Computed values

Crystal	Space group	System	Method	Remark	Result
Cd4HgTe5	Cm	-	DFT-PBEsol	-	hole mass (harmonic mean over directions) 0.081 m_e
Sc2In2Al3N7	Cm	-1.5% biaxial strain in the (001) plane	DFT-PBEsol	doubtful: the cells may differ in a second way, such as a distortion that only some of them made, so their differences needn't come from the stated change	hole mass (harmonic mean over directions) 0.723 m_e; energy relative to the unstrained cell 4.374 meV/atom; mean in-plane stress, positive in tension -1.957 GPa